Crystal; Space group; Functional; Remark; Formation enthalpy [eV atom⁻¹]; measured
tetragonal Ba2Au5Sb2P; P-4m2; MACE-MPA-0 (machine-learned potential); -; -0.47; -
tetragonal Ca4Au3Sb; I4/mmm; HSE06 hybrid DFT; -; -0.81; -
tetragonal AgPtCuAl5; P4mm; DFT (PBEsol); -; -0.29; -
orthorhombic BeHgCdS3; Imm2; DFT-LDA; doubtful: it includes the strain energy of another functional's geometry; -0.61; -
orthorhombic Hf2ZrN; Cmmm; DFT (PBEsol); -; -1.02; -
CsK2Au3C6; C2/m; r²SCAN+rVV10; doubtful: it includes the strain energy of another functional's geometry; 0.15; -
PdPtCu4Zn6; I4/mmm; r²SCAN+rVV10; -; -0.27; -
hexagonal SnAs2O7; P6_3/m; HSE06 hybrid DFT; -; -1.38; -
tetragonal Ca4Al4P4CN3; I4mm; DFT (PBEsol); -; -0.48; -
orthorhombic Cu2In; Pnma; DFT (PBEsol); -; 0.05; Cu2In (η, P63/mmc): formation enthalpy -24 kJ/mol
Pd4Ge; P4/nbm; DFT (PBEsol); -; -0.30; -
tetragonal BaSrCa2S8; P422; SCAN; doubtful: it includes the strain energy of another functional's geometry; -1.62; -
monoclinic Mg5B3O9F; Cm; DFT (PBEsol); -; -2.79; -
rhombohedral Fe2S3; R-3c; DFT (PBEsol); -; -0.58; -
monoclinic Ta6CuC3S6; C2/m; DFT-LDA; doubtful: it includes the strain energy of another functional's geometry; -1.01; -
orthorhombic Mg2Zn3O5; Imm2; BLYP; doubtful: it includes the strain energy of another functional's geometry; -2.23; -